{"formula": "Re4Os2Ir", "sg": "P63/mmc", "xc": "r²SCAN", "formation energy from the elements [eV atom⁻¹]": -0.12}
{"formula": "ZnAl2SiN4", "sg": "#31", "case": "temperature: 300, grain: 20", "xc": "Boltzmann equation in r²SCAN", "Tr(κ_L)/3 at 300 K from DFT (r2SCAN) and the Boltzmann transport equation [W m-1 K-1]": 68.22, "worst-direction phonon thermal conductivity k_ph at 300 K (Boltzmann transport, r2SCAN) [W m-1 K-1]": 60.29, "ratio of maximum to minimum directional lattice thermal conductivity at 300 K from the Boltzmann transport equation with the r2SCAN functional": 1.23, "average relative linewidth ⟨Γ/ω⟩ at 300 K from the r2SCAN phonon Boltzmann equation [%]": 0.47, "fractional contribution of intermode tunnelling to κ_ph at T = 300 K from the phonon Boltzmann equation in r2SCAN [%]": 0.31, "average lattice thermal conductivity at 300 K for a grain size of 20 nm (r2SCAN) [W m-1 K-1]": 8.1}
{"formula": "Ba9Cd4Sb8Te", "sg": "#44", "xc": "r²SCAN+rVV10", "calculated energy band gap [eV]": 0.84}
{"formula": "CaPd3O6", "sg": "#65", "case": "temperature: 300", "xc": "Boltzmann equation in r²SCAN", "average lattice thermal conductivity at 300 K (r2SCAN) [W m-1 K-1]": 42.7, "worst-direction phonon thermal conductivity k_ph at 300 K (Boltzmann transport, r2SCAN) [W m-1 K-1]": 37.01, "ratio of maximum to minimum directional lattice thermal conductivity at 300 K from the Boltzmann transport equation with the r2SCAN functional": 1.27, "average relative linewidth ⟨Γ/ω⟩ at 300 K from the r2SCAN phonon Boltzmann equation [%]": 0.59, "fractional contribution of intermode tunnelling to κ_ph at T = 300 K from the phonon Boltzmann equation in r2SCAN [%]": 0.50}